DFT results

DFT-r2SCAN predicts that orthorhombic B4 Hf1 Ta3 [Pmm2, orthorhombic] has a B–B nearest-neighbor distance of 1.87 angstrom, a first-neighbor distance r(Ta–B) of 2.40 angstrom and a first-neighbor distance r(Hf–B) of 2.45 angstrom. DFT-r2SCAN gives La3Cu2Zn2Si4 [Immm] a first-neighbor distance r(Cu–Si) of 2.36 angstrom, a first-neighbor distance r(Zn–Si) of 2.55 angstrom, a first-neighbor distance r(La–Cu) of 3.15 angstrom and a first-neighbor distance r(La–Si) of 3.19 angstrom. DFT-r2SCAN gives rhombohedral Au4 In1 Mg1 Zn2 [R-3m, rhombohedral] a first-neighbor distance r(Au–Zn) of 2.74 angstrom, a first-neighbor distance r(Mg–Au) of 2.75 angstrom and a first-neighbor distance r(Au–In) of 2.84 angstrom. DFT-r2SCAN predicts that monoclinic O3 Sb1 Sr1 [P2_1/c, monoclinic] has a first-neighbor distance r(Sb–O) of 2.01 angstrom and a first-neighbor distance r(Sr–O) of 2.51 angstrom. DFT-r2SCAN gives tetragonal Cl6 Li2 Pu1 [P4_2/mnm, tetragonal] a first-neighbor distance r(Li–Cl) of 2.55 angstrom and a first-neighbor distance r(Pu–Cl) of 2.60 angstrom. r2SCAN+rVV10 gives tetragonal CmSbSe [P4/nmm, tetragonal] a Sb–Sb nearest-neighbor distance of 2.95 angstrom and a dNN(Cm–Se) of 2.96 angstrom. r2SCAN+rVV10 gives Tl3ScPu2Te6 [C2/m] a first-neighbor distance r(Sc–Te) of 2.96 angstrom, a first-neighbor distance r(Pu–Te) of 3.12 angstrom and a first-neighbor distance r(Tl–Te) of 3.40 angstrom. DFT-r2SCAN predicts that monoclinic Ca1 Ge2 Ir1 La1 [C2/m, monoclinic] has a first-neighbor distance r(Ir–Ge) of 2.50 angstrom, a first-neighbor distance r(Ca–Ge) of 3.07 angstrom and a first-neighbor distance r(La–Ir) of 3.08 angstrom.